First-principles data

At the DFT-PBEsol level, Cs2FNbO3 (I4mm) (keeping the Rb2NbO3F lattice) shows a hole mass (harmonic mean over directions) of 1.604 m_e.
At the DFT (LDA) level, an isolated sheet of S2Zr (keeping the SnS2 lattice) (remark: without LO-TO splitting) shows a highest zone-center phonon frequency of 341 cm-1.
At the DFT-PBEsol level, CuPd2Pt (P4/mmm) shows an elastic Debye temperature of 302.2 K.
According to N12-SX, an isolated sheet of HfSe8Ti2Zr (+1% in-plane uniaxial strain perpendicular to the shortest lattice vector) has an electron affinity of 5.02 eV.
At the DFT-PBEsol level, anticotunnite Li2O shows a mean electron effective mass of 0.80 m_e.
According to DFT (LDA), Cl6NiRa (R-3m) (keeping the RaPdCl6 lattice) (remark: doubtful: the gap is so narrow that the bands may be crossed or inverted) has a theoretical band gap of 0.06 eV.
At the DFT (r2SCAN) level, AsPZn (I212121) shows a mean electron effective mass of 0.23 m_e.
According to DFT (r2SCAN), Cd4Se4SnTe (R3m) ((0001)-plane biaxial strain: +1.6%) has a density of states within about 0.2 eV of the Fermi level of 0.125 states/eV per atom, an energy relative to the unstrained cell of 3.511 meV/atom and a mean in-plane stress, positive in tension of 1.545 GPa.